Simulation summary

1,3-dimethylimidazol-2-ylidene adsorbed on amorphous SiO2 with 4.1 OH per nm² (coverage 0.69 per nm², reacted: C5H9N2 (with H from the surface, unbound)) was studied in ωB97M-V//r2SCAN+rVV10 (remark: the same calculation in r2SCAN+rVV10 missed its lab check; one small patch, and a learned potential made the glass; the surface is metastable, as it has a lower form; other products may be lower), where its energy change on reactive adsorption of the gas-phase molecule (negative if exothermic) equals -2.14 eV.
SOCl2/Si(100)-p(2×2), clean surface with buckled dimers (coverage 0.85 per nm², reacted: split into SO (on Si) and 2 × Cl (on Si), 2 S-Cl bonds opened) was studied in r2SCAN+rVV10 (remark: this method missed its lab check; other products may be lower), where its energy change on reactive adsorption of the gas-phase molecule (negative if exothermic) equals -6.81 eV.